Calculated properties

SmIrSb (Pnma), (100) surface by DFT (r2SCAN) → vacuum work function 2.4 eV
ErCl3 (P63/mmc) by r2SCAN+rVV10 (remark: 4f moments left out) → total magnetic moment per atom 0.0 μ_B/atom
margarosanite (PbCa₂Si₃O₉) by DD-RSH-CAM with spin-orbit coupling → computed energy gap 7.1 eV
InMg₃Ca₄ (R3̄m, rhombohedral) by DFT (r2SCAN) → atomic volume 30 Å3/atom
ordered CuGaTe₁.₅S₀.₅ (C2, monoclinic) by r2SCAN+rVV10 → modulus of rigidity (G) 30 GPa, elastic modulus (E) 79 GPa
TiCu₄S₄ (I4̄2m, tetragonal) by ensemble Monte Carlo (on r2SCAN's valleys corrected by HSE06) (remark: with imaginary phonons left out) → electron drift velocity reduction from E_peak to 2E_peak 11 %, maximum electron drift velocity 0.48 10⁷ cm/s, electric field to reach 90% of the maximum electron drift velocity 81 kV/cm, μe along the field (Monte Carlo) 110 cm² V⁻¹ s⁻¹, mean electron energy ⟨E⟩ (F = 100 kV/cm) 0.078 eV, mean electron velocity over the first 50 nm of travel (E = 100 kV/cm) 0.457 10⁷ cm/s
ordered ZnSnAs₁.₅P₀.₅ (C2, monoclinic) by r2SCAN+rVV10 → total magnetic moment per atom 0.0 μ_B/atom
PtZr₆Sb₂ (P6̄2m, hexagonal) by DFT (r2SCAN) → modulus of rigidity (G) 65 GPa, elastic modulus (E) 166 GPa
AlMnHo (Imma, orthorhombic) by DFT (r2SCAN) → atomic volume 20 Å3/atom
MgZn3S4 (P-43m) by hybrid DFT (HSE06) → aa component of the lattice thermal conductivity tensor at room temperature (phonon Boltzmann equation, DFT-HSE06) 18.59 W/(m K), κ_lat along the b axis at room temperature from the phonon Boltzmann equation in HSE06 18.59 W/(m K), c-axis lattice thermal conductivity at room temperature from the Boltzmann transport equation with HSE06 18.59 W/(m K), phonon mean free path at which the normalized cumulative κL reaches 0.5 (BTE with HSE06, T = 300 K) 243.4 nm, directionally averaged lattice thermal conductivity κL of the isotopically pure crystal at room temperature from the HSE06 phonon BTE 19.26 W/(m K), Γ_4ph/Γ_total of heat-carrying modes (300 K, BTE, HSE06) 10.2 %
LiNbO3-type SnMgO₃ by r2SCAN+rVV10 → enthalpy of formation -2.4 eV atom⁻¹
Ge2Te3 (C2/c) by HSEsol → total magnetic moment per atom 0.0 μ_B/atom